{"formula": "(001) iron trigallide surface", "sg": "P42/mnm, no. 136", "case": "16.2 Å thick film", "xc": "DFT (PBEsol)", "workfunction [eV]": 4.55}